crystal & symmetry & case & theory & remark & result \\
\hline
TiN & Fm-3m & vacancy-mediated Na diffusion, Ti-site substitutional–vacancy pair, vacancy also on the Ti site & DFT-r2SCAN & not checked against measurements; activation energies built on it missed their lab check & migration barrier in all three dimensions 3.77 eV; energy of the highest solute–vacancy exchange transition state above the lowest-energy solute–vacancy pair 2.56 eV \\
Mo (110), bare & - & reaction MoCl5 → MoCl4* + Cl* at a full inhibitor layer of ethanethiol (bound by EtSH → C2H5S* + ½ H2; 5.9 per nm²), less one molecule per cell,, supercell area 1.54 nm², p_gas = 10 Pa & transition-state theory on optB88-vdW//r²SCAN+rVV10 & not checked against measurements; an unconfirmed saddle; the inhibitors move aside, over an unknown barrier; the product can fall back, so it assumes a further step that takes 1 s; with estimated vibrations & log10(net TOF / s⁻¹) at 250 °C, without competing reactions 0.0; log10(net TOF / s⁻¹) at 400 °C, without competing reactions 0.0; log10(net TOF / s⁻¹) at 550 °C, without competing reactions 0.0 \\
hydroxylated monoclinic HfO2(-111), with 2.3 terminal OH and 2.3 bridging OH per nm², then modified (OH replaced by Cl: 3.1 per nm²) & - & recoil ejection of Cl from the surface, one trajectory with 6.889 eV imparted along the outward normal to Cl lying 0.28 Å below the uppermost atom and held to the surface by 2 Cl-Hf bonds, 1.31 nm² surface cell at 0 K & r²SCAN molecular dynamics & the fragment may still share charge with the slab where its flight was stopped & magnetization integrated over the atomic spheres of the Cl at 8.75 fs 0.00 μ_B; magnetization integrated over the atomic spheres of the Cl at 17.75 fs 0.00 μ_B; magnetization integrated over the atomic spheres of the Cl at 28.25 fs 0.00 μ_B; magnetization integrated over the atomic spheres of the Cl at 38.75 fs 0.00 μ_B; magnetization integrated over the atomic spheres of the Cl at 52.25 fs 0.00 μ_B; magnetization integrated over the atomic spheres of the Cl at 65.75 fs 0.00 μ_B \\
gas-phase dissociation LuMe3 → LuMe2 + CH3 & - & - & ωB97M-V//ωB97X-D3(BJ) & not checked against measurements & D_0 2.90 eV \\
β-Si3N4(0001) surface with OH and NH densities of 6.0 and 6.0 nm⁻², respectively & - & reaction O-H* + Hf(NMe2)4 → O-Hf(NMe2)3* + HNMe2 (Hf(NMe2)4 = tetrakis(dimethylamido)hafnium) at a full inhibitor layer of bis(dimethylamino)dimethylsilane (bound by SiMe2(NMe2)2 + H* → SiC4H12N* + C2H7N; 2.0 per nm²), supercell area of 1.50 nm² & r²SCAN+rVV10 & not checked against measurements; a higher saddle may lie on the way; from a constrained structure, not a true saddle; the slab has a lower form & transition-state energy relative to the separated reactants 1.67 eV; energy barrier with respect to the adsorbed state 2.24 eV; shift of the transition-state energy by the inhibitor, inhibited less uninhibited surface, each at its best site 2.62 eV \\
CCN/Ir(211) & - & - & rev-vdW-DF2 & this method missed its lab check & formation energy referenced to gas-phase CH4, NH3 and H2 3.45 eV \\
amorphous SiO2 with a methylated surface, used as a model of SiOCH, having 2.8 Si-CH3 and 1.4 OH per square nanometer & - & reaction C2H3O2* + H2O → AcOH + OH* at a full inhibitor layer of acetic acid (bound by AcOH + OH* → C2H3O2* + H2O; 0.7 per nm²), supercell area 1.45 nm², p_gas = 10 Pa & transition-state theory on ωB97M-V//r²SCAN+rVV10 & r2SCAN+rVV10 missed its lab check on layers' densities and losses; one patch of a glass that a learned potential made; the slab may have a lower form & Arrhenius activation energy of the reaction from the adsorbed state at 250 °C 0.51 eV; base-10 logarithm of the unimolecular rate constant from the adsorbed state in s⁻¹ at 250 °C 5.2; log10(k_rev/s⁻¹) at 250 °C 6.3; log10(k_des/s⁻¹) of the gaseous product at 250 °C 13.0; log10 of the reactive uptake coefficient at 250 °C -6.3 \\
S absorbed interstitially just under the Si-terminated (111) surface of TiSi2 (C54) & - & axes a < b < c, 1.5 S atoms/nm², most stable site up to 2.15 Å deep & rev-vdW-DF2 & the clean surface is partly reconstructed; a host atom moved far off its site; metastable, as a structure with a displaced host atom lies lower & max. host atom displacement 1.32 Å; energy cost of distorting the host lattice 2.92 eV \\
the reaction SiOC(CH3)(CHC(CH3)(O))* → acac* + Si* on Ni/Si-terminated NiSi(111) & - & acac: acetylacetonate & RPBE//rev-vdW-DF2 & the surface itself rearranges; the barrier may be too low, as DFT didn't follow the whole path & reaction barrier measured from the adsorbed reactant 0.72 eV \\
the product complex of the gas-phase ligand exchange Ir(MeCp)(chd) + Al(CH3)3 → Ir(CH3)(chd) + Al(MeCp)(CH3)2 & - & singlet; chd: 1,3-cyclohexadiene & ωB97X-D3(BJ) & - & entropy minus the summed entropies of the isolated reactants, all at 1 bar and 298 K -193.7 J/(mol K); Ir–Al distance for the extra bond between the two reactants 2.47 Å; Mayer bond order of the additional Ir–Al bond between the two reactants 0.51; sum of Hirshfeld atomic charges Σq over the fragment from reactant 1 0.19 e \\
amorphous indium gallium zinc oxide with an atomic ratio of In:Ga:Zn = 4:2:3 & - & O atom (bonded to 2 In, 1 Ga and 1 Zn at 1.90 to 2.37 Å), non-defective cell, melt-quench realization 3 & r²SCAN with semicore states & such values missed their lab check; a learned potential made the glass & ¹⁷O quadrupolar coupling constant C_Q 2.18 MHz \\
amorphous Si4O5N2 & - & one NH3 molecule, at one cell's bottleneck, in a ring of 8 Si, 4 N and 4 O atoms, centred 1.95 Å from the nearest atom of the undisturbed glass, closest contact H to O 2.32 Å & r²SCAN+rVV10 & not checked against measurements; a learned potential made the glass & gas permeation barrier, taken as the maximum insertion energy along the easiest path through the glass with respect to the free gas 0.57 eV; migration barrier from the lowest-energy site to the highest saddle point on the most favorable path through the glass 2.58 eV; permeation-barrier zero-point correction ΔE_ZPE 0.11 eV \\
MoBr⁻ formation by gas-phase elimination of atomic Cl from MoClBr⁻ & - & - & ωB97M-V//ωB97X-D3(BJ) & not checked against measurements & 0 K dissociation energy 5.13 eV \\
the aqueous equilibrium [CrF4(H2O)2]⁻ + F⁻ ⇌ [CrF5(H2O)]²⁻ + H2O & - & - & ωB97M-V/SMD//B3LYP-D4 with 12 explicit outer waters & this method missed its lab check; the method's mean absolute error on like measurements is 1.8 log units & log10 of the association constant at 25 °C -1.5; standard reaction Gibbs energy at 25 °C 8.4 kJ/mol \\
an isolated pair of neutral Ga and Te atoms & - & lowest electronic state found, relative to the separate atoms & scalar-relativistic r²SCAN & not checked against measurements & pair interaction energy at an interatomic distance of 1.4 Å 28.50 eV; pair interaction energy at an interatomic distance of 1.5 Å 17.76 eV; pair interaction energy at an interatomic distance of 1.6 Å 10.51 eV; pair interaction energy at an interatomic distance of 1.8 Å 2.282 eV; pair interaction energy at an interatomic distance of 2 Å -1.318 eV; pair interaction energy at an interatomic distance of 2.2 Å -2.659 eV \\
the reaction C2H2* → 2 CH* on Rh(111) precovered with 15.9 Si per nm² & - & 1.01 nm² cell & r²SCAN+rVV10//rev-vdW-DF2 & the same calculation in rev-vdW-DF2 missed its lab check on clean surfaces' barriers; the slab's lower magnetic state isn't used; the clean surface's value is doubtful & coverage-induced shift of the transition-state energy from its clean-surface value, both relative to the gas phase 1.07 eV \\
single gas-phase pair of neutral Zn and Tc atoms & - & lowest state found, E_int/V_nn, with V_nn the nuclear repulsion energy & scalar-relativistic r²SCAN & not checked against measurements; r2SCAN's free Tc atom has a configuration that isn't the lowest in CCSD(T) & screening function of the repulsive pair potential at 1.6 Å 0.000801; screening function of the repulsive pair potential at 1.8 Å 0.000328; screening function of the repulsive pair potential at 2 Å 0.000108; screening function of the repulsive pair potential at 2.2 Å -1.84e-05; screening function of the repulsive pair potential at 2.4 Å -7.58e-05 \\
Si0.5Ge0.5(100)-(2×1), with one H on each dimer atom & - & etch step (*Si)2SiF2 + HF(g) + H2O(g) → (*Si)SiF3 + *SiH + H2O(g) (HF breaking the Si-Si back bond, with H2O as the proton's relay; once the site has reacted with 1 HF), at the Si that starts bonded to F at 1.60, F at 1.61, Si at 2.34 and Si at 2.35 Å, whose 2.35 Å bond breaks, 1.22 nm² cell & RPBE//r²SCAN+rVV10 & r2SCAN+rVV10 missed its lab check on barriers; one random arrangement of the alloy & reaction barrier measured from the adsorbed initial state 1.45 eV; transition-state energy relative to the separated reactants 1.30 eV; transition-state energy relative to the adsorbed products 1.90 eV \\
D022 Al3Ta & - & r2SCAN-optimized geometry & DFT-HSE06 & - & ρ₀λ product along a (constant mean free path approximation) 73.3 ×10⁻¹⁶ Ω m²; ρ₀λ product along c (constant mean free path approximation) 68.6 ×10⁻¹⁶ Ω m²; product of bulk resistivity and electron mean free path ρ_0λ (constant λ, conductivity averaged over directions) 71.7 ×10⁻¹⁶ Ω m² \\
aqueous cleavage of the Si-O bond of Si(OSi(OH)3)(OH)2-OSi(OH)3 (a cluster model of SiO2) by OH⁻ & - & associative attack at 1 molar etchant, with 3 more water molecules included explicitly & r²SCAN-D4/SMD//B3LYP-D4 & this method missed its lab check & reactant-complex free energy at 25 °C, referenced to the free reactants -51.5 kJ/mol; free energy of TS1 (Si–O formation with H transfer) relative to the isolated reactants at 25 °C -4.2 kJ/mol; Gibbs energy of the addition intermediate at 25 °C measured from the isolated reactants -12.2 kJ/mol; Gibbs free energy change ΔG on going from the separated reactants to the second TS (Si–O scission) at 25 °C 6.4 kJ/mol; ΔG(separated reactants → product complex) at 25 °C -36.5 kJ/mol \\
wurtzite-type GaN with zinc substituted on 8.33% and zirconium on 8.33% of the cation sites & - & cell relaxed to zero stress, single Ga40Zn4Zr4N48 SQS, all units switched together via the layered hexagonal phase & DFT (LDA) & the same calculation in r2SCAN+rVV10 missed its lab check; real films switch at far lower fields & intrinsic coercive field for forward switching, from the steepest slope of the energy path 31.0 MV/cm; ideal coercive field from the steepest point of the switching energy profile, backward 30.5 MV/cm \\
a-GaZnO (Ga:Zn = 1:2) & - & Ga atom (bonded to 4 O; 2.96 Å from the defect) at an O vacancy (charge +2; the missing O was bonded to 2 Ga and 2 Zn; nearest metals Ga at 2.1 Å, Zn at 2.4 Å, Zn at 2.8 Å, Ga at 3.0 Å and Zn at 3.4 Å) & DFT-r2SCAN & not checked against measurements; a learned potential made the glass; includes a lasting rearrangement of the glass; without the cell's charged background, about 0.2 eV higher per unit of positive charge; with the core hole its sign may differ & initial-state Ga 1s core-level binding energy shift relative to the Ga average in the defect-free film 0.66 eV; Ga 1s binding energy shift without final-state effects, relative to the same atom in the absence of the defect 0.43 eV \\
H-passivated Si(100)-(2×1), each dimer atom bonded to one H & - & reaction Si-H* + SiCl4 → Si-SiCl3* + HCl (ligand exchange on a hydrogen-ended surface), surface supercell of 1.18 nm² & transition-state theory on ωB97M-V//r²SCAN+rVV10 with a CCSD(T) cluster correction & not checked against measurements & log₁₀ of the first-order rate constant for reaction from the adsorbed state, in s⁻¹, at 300 °C -6.3; log₁₀ of the first-order rate constant for reaction from the adsorbed state, in s⁻¹, at 400 °C -3.4 \\
cubic SrTiO3 & Pm-3m & N replacing O, atoms exchanged with reservoirs of the pure elements & r²SCAN with HSE06 band edges & not checked against measurements & formation energy with the Fermi level at midgap 5.04 eV; preferred defect charge q with the electron chemical potential at mid-gap -1 e \\
am-InGaZnO4 & - & O atom (bonded to 3 In and 1 Ga; 3.36 Å from the defect) at an O vacancy (charge +2; the missing O was bonded to 1 In, 1 Ga and 1 Zn; nearest metals In at 2.1 Å, Ga at 2.3 Å, Zn at 2.4 Å, In at 3.0 Å and In at 3.4 Å) & HSE06 on r²SCAN geometries & such values missed their lab check; a learned potential made the glass; the sign means little, as η is near 1 & ¹⁷O quadrupolar coupling constant C_Q 3.71 MHz \\
Ag & Fm-3m & free-standing 0.56 nm diameter [111] nanowire, 10 atoms per repeat, 300 K, current along the wire & DFT-r2SCAN & not checked against measurements; partly reconstructed from the ideal cut & conductance in the ballistic limit 3.00 G₀; area-normalized ballistic conductance 0.955 ×10¹⁵ S/m²; ballistic conductance per unit area normalised by its bulk value 1.10; fraction of bulk conductivity at the same constant scattering time 0.985 \\
borosilicate glass with four B to 15 Si (modelled as Si30B8O72) & - & reaction B-O + HF → B-F + H-O of one molecule with one B-O bond, at one 1.37 Å bond picked for a low transition state, with the attacked B bonded to 3 O, and the leaving O to 1 B and 1 Si at an angle of 125° to the bond & PBE0-D3(BJ) on r²SCAN+rVV10 geometries & the glass is a bond-switching model & calculated gamma-point energy gap of the simulation cell before exposure to the molecule 8.24 eV; calculated Γ-point band gap of the supercell in the pre-reaction complex 8.23 eV \\
clean Si(001)-2×1, with one Ga atom in the nearest like top site that isn't bonded to the site & - & reaction SiH3CH3(g) → SiH2CH3* + H* (dissociative adsorption) at the two atoms of one dimer (bare Si and bare Si), 2.36 nm² cell & r²SCAN+rVV10 & - & TS distance between the two Si atoms that become bonded 2.82 Å; transition-state interatomic distance of the H–Si bond made in the reaction 1.59 Å; R(Si-H) in the transition-state geometry, bond broken 1.73 Å; lower bound on the magnitude of the imaginary frequency at the transition state 138 cm⁻¹ \\
Ru(0001), with a quarter layer of O in hcp hollows (2×2) & - & surface Ru atom (bonded to 9 Ru, and to O of the adsorbate; 1.2 Å below the adsorbate-free surface's top heavy atom) beside intact adsorbed acetone, coverage 0.99 per nm² & PBEsol ΔSCF on r²SCAN+rVV10 geometries & - & binding energy E_b of the ruthenium 3d5/2 level with respect to the Fermi energy after calibration to one experimental line 279.80 eV; ΔBE(Ru 3d5/2) vs. the substrate peak -0.19 eV \\
amorphous indium gallium zinc oxide with an atomic ratio of In:Ga:Zn = 3:1:1 & - & Zn atom (bonded to 4 O; 3.76 Å from the defect) at an O vacancy (charge +2; the missing O was bonded to 2 In and 1 Zn; nearest metals In at 2.6 Å, In at 2.6 Å, Zn at 2.9 Å, Ga at 3.1 Å and In at 3.5 Å) & DFT-r2SCAN & not checked against measurements; a learned potential made the glass; includes a lasting rearrangement of the glass; without the cell's charged background, about 0.2 eV higher per unit of positive charge; with the core hole its sign may differ & initial-state Zn 1s core-level binding energy shift relative to the Zn average in the defect-free film -0.06 eV; Zn 1s binding energy shift without final-state effects, relative to the same atom in the absence of the defect 0.03 eV \\
gaseous RhF4 & - & - & PBE0-D3(BJ) & - & electric dipole moment 0.00 D; ε_HOMO -10.60 eV; calculated HOMO-LUMO gap 4.02 eV; vibrational energy at 0 K 22.9 kJ/mol; S_m° (T = 298 K) 330 J/(mol K) \\
amorphous HfO2 on amorphous InGaZnO4 & - & O vacancy with added H (charge +3; 0.2 Å into the amorphous InGaZnO4 from the interface; nearest its centre are H at 0.0 Å, O at 1.0 Å and O at 1.7 Å) in a stack & PBEsol on HSE06 geometries & atoms' shifts narrowly missed their lab check; one small model of the interface; includes a wider rearrangement of the stack; atoms move off their sites; the passivant doesn't stay bonded at the defect & average initial-state O 1s BE shift due to the defect for 2 atoms 3.7 Å from its center 0.43 eV; initial-state shift in the 1s binding energy of one oxygen atom caused by the defect centered 3.8 Å away 0.16 eV; initial-state shift in the 1s binding energy of one oxygen atom caused by the defect centered 3.9 Å away 0.95 eV \\